| Crystal | Symmetry | Theory | Result |
|---|---|---|---|
| MgFe2I8 | C2/m | r2SCAN+U+rVV10 shifted to the HSE06 gap | refractive index along the b axis at 589 nm 2.46; n(589 nm) at 30° from c 2.76; real part of the refractive index at 589 nm with the electric field 32° off the a axis 3.08 |
| CaInSn | P21/c | r2SCAN | occupation n_5p per Sn atom 3.3; mean energy of the filled tin 5p states measured from the Fermi level -2.42 eV |
| orthorhombic MgMn3Rh4 | Pmmm, No. 47 | r2SCAN | average Bader volume per Mg atom 4.9 Å³; average Bader volume per Mn atom 10.6 Å³; average Bader volume per Rh atom 19.0 Å³ |
| LaRhPdSi2 | I-4m2 | r2SCAN | stiffness matrix element C11 191 GPa; stiffness matrix element C12 74.8 GPa; stiffness matrix element C13 106 GPa; stiffness matrix element C33 193 GPa; stiffness matrix element C44 84.4 GPa; stiffness matrix element C66 11.3 GPa |
| orthorhombic IrMg3Pt2 | Cmmm, No. 65 | r2SCAN | L* 85; a* coordinate in CIELAB color space 0.00; b* value 6; C* value in CIELAB color space 6 |
| cubic Br3CLiN2Sr2 | Fd-3m, No. 227 | r2SCAN | average Bader volume per Li atom 4.0 Å³; average Bader volume per Sr atom 18.6 Å³; average Bader volume per C atom 6.5 Å³; average Bader volume per N atom 16.9 Å³; average Bader volume per Br atom 38.1 Å³ |
| tetragonal Ge2Ni9W | P4/mmm, No. 123 | r2SCAN | bare plasma frequency ωpl 2.66 eV; √⟨v_F²⟩ 1.94 ×10⁵ m/s; figure of merit ρ0λ 15.1 ×10⁻¹⁶ Ω m²; lowest Drude plasma frequency 1.71 eV; maximum plasma frequency 3.03 eV; ρλ product along the best axis 11.9 ×10⁻¹⁶ Ω m² |
| rhombohedral Cu3SiZn | R-3m, No. 166 | r2SCAN | bare plasma frequency ωpl 4.65 eV; √⟨v_F²⟩ 6.62 ×10⁵ m/s; figure of merit ρ0λ 16.2 ×10⁻¹⁶ Ω m²; lowest Drude plasma frequency 4.37 eV; maximum plasma frequency 4.79 eV; ρλ product along the best axis 15.3 ×10⁻¹⁶ Ω m² |